[r²SCAN+rVV10] La5Ge2Bi2 (space group Cmce): m(Ge) = -0.03 μB
[r²SCAN+rVV10] VWSe2S2 (space group P-6m2): m(V) = 0.99 μB, m(Se) = -0.08 μB